Simulation summary

formula	system	theory	remark	result
O₂Si≡Si• centre near the SiO2/Si(001) interface, model 2	0.9 Å into the amorphous SiO2 from interface 1, total charge 0, reaction: Si-H + HCl → Si-Cl + H2	r2SCAN + transition-state theory with a kT/h prefactor	one path at one site in one model; not checked against measurements	log10 of the ZPE-corrected forward rate constant in s⁻¹ at 125 °C -4.4; log10 of the ZPE-corrected forward rate constant in s⁻¹ at 400 °C 2.9; log10 k_−1 (k_−1 in s⁻¹, reverse step, ZPE-corrected) at 125 °C -3.9; log10 k_−1 (k_−1 in s⁻¹, reverse step, ZPE-corrected) at 400 °C 3.2
Si₂Ge≡Si• centre near the interface of SiO2 on Si0.75Ge0.25(110) pseudomorphically strained to Si	0.8 Å into the Si0.75Ge0.25 from interface 2, total charge 0, reaction: Si• + H2 → Si-H + H	r2SCAN+rVV10 + transition-state theory with a kT/h prefactor	one path at one site in one model; the released atom ends up bonded, not free; the same calculation in HSE06 missed its lab check	log10 of the ZPE-corrected forward rate constant in s⁻¹ at 125 °C 1.9; log10 of the ZPE-corrected forward rate constant in s⁻¹ at 400 °C 6.6; log10 k_−1 (k_−1 in s⁻¹, reverse step, ZPE-corrected) at 125 °C 10.8; log10 k_−1 (k_−1 in s⁻¹, reverse step, ZPE-corrected) at 400 °C 11.9
V_O near the a-SiO2/a-InGaZnO4 interface, model 2	5.4 Å into the amorphous SiO2 from interface 1, total charge 0, reaction: Si-Si + H2S → Si-SH + H-Si	r2SCAN+rVV10 + transition-state theory with a kT/h prefactor	one path at one site in one model; an end point may not be fully relaxed; more than one step, with one saddle converged; the path dips below its start; not checked against measurements	log10 of the ZPE-corrected forward rate constant in s⁻¹ at 125 °C -12.0; log10 of the ZPE-corrected forward rate constant in s⁻¹ at 400 °C -1.6
oxygen vacancy near the a-Al2O3/a-InGaZnO4 interface	2.5 Å into the amorphous InGaZnO4 from interface 2, total charge +2, reaction: H in the O vacancy + H on a nearby anion → the vacancy + H2	HSE06 + transition-state theory with a kT/h prefactor	one path at one site in one model; an end point may not be fully relaxed; the reactants have a lower arrangement; not checked against measurements	log10 of the ZPE-corrected forward rate constant in s⁻¹ at 125 °C 0.1; log10 of the ZPE-corrected forward rate constant in s⁻¹ at 400 °C 5.6